First-principles data

Compound, Symmetry, System, Functional, Mean atomic volume [Å³/atom]
WZrSeTe3, P3m1, [1-100] axis strained uniaxially by -1.5%, rev-vdW-DF2, 26.4
intermetallic Mg3PdAu8, P-4m2, -, EAM (force field), 18.3